Simulation summary

single oxygen vacancy with 2 extra H near the amorphous SiO2/amorphous InGaZnO4 heterointerface (model 2), at a depth of 2.3 Å in amorphous InGaZnO4 from interface 1 by HISS (remark: one site in one model; one charge is only metastable; the glass itself may hold the carrier; the passivant doesn't stay bonded at the defect; the defect moves or rebonds away from this site; an unsure charge correction; its depth differs with its charge; the same calculation in HSE06 missed its lab check) → +4/+2 trap level above the valence band edge of amorphous InGaZnO4 3.99 eV, +4/0 trap level above the valence band edge of amorphous InGaZnO4 3.65 eV
ZnCl adsorbed on Cu(111) by r2SCAN+rVV10//rev-vdW-DF2 (remark: the same calculation in rev-vdW-DF2 missed its lab check) → formation energy with Zn(s), HCl(g) and H2(g) as reference states -1.35 eV
amorphous Si3N4 with 4.3 NH2 and 4.3 NH per nm², MoCl5 adsorbed on a full inhibitor layer of 2,2,6,6-tetramethyl-3,5-heptanedione (enol) (bound by Hthd + NH2* → C11H19O2* + NH3; 1.7 per nm²), less one molecule per cell,, 1.16 nm² cell, gas at 10 Pa by transition-state theory on r2SCAN+rVV10 (remark: not checked against measurements; one patch of a glass that a learned potential made; the adsorbed precursor is ionized, so this holds only at about one per cell; the reference layer relaxed to a lower form; the slab has a lower form; with estimated vibrations) → log10 θ_eq of the intact molecule at 400 °C, neglecting reactions -5.0
gaseous W(C5H4tBu)2O, from the crystal with space group C2/c, 2 formula units per primitive cell, hypothetical packing copied from the Mo analogue by rev-vdW-DF2 → dipole moment μ 2.79 D, average tungsten–oxygen bond length 1.751 Å, average tungsten–carbon bond length 2.381 Å
dried amorphous SiO2, with strained, exposed Si and 1.4 free OH per nm², SiHCl3 adsorbed, 1.45 nm² cell, gas at 10 Pa by transition-state theory on optB88-vdW//r2SCAN+rVV10 (remark: not checked against measurements; one patch of a glass that a learned potential made; the slab has a lower form) → log10 θ_eq of the intact molecule at 250 °C, neglecting reactions -5.7
the reaction CH2C(CH2)C(CH2)CH2* → CH2C(CH)C(CH2)CH2* + H* on Ru/Si-terminated CsCl-type RuSi(110) by r2SCAN+rVV10//rev-vdW-DF2 (remark: not checked against measurements) → reaction energy for separately adsorbed reactants and products 0.32 eV
SiFCH3 adsorbed on Si-terminated PtSi(011) (axes b < a < c) by RPBE//rev-vdW-DF2 (remark: the same calculation in rev-vdW-DF2 missed its lab check) → ΔE_f [CH4(g)/SiH4(g)/HF(g)/H2(g) reference] -0.98 eV
H-covered Si(111) with one adatom bound to each topmost Si, etch step (*Si)Si(OH)3 + H2O(g) → *SiH + Si(OH)4(g) (H2O breaking the last Si-Si back bond; once the site has reacted with 2 H2O), cell area 1.15 nm² by r2SCAN+rVV10 (remark: may include the relief of strain in an etched pit) → equilibrium length of the product's new Si-H bond 1.47 Å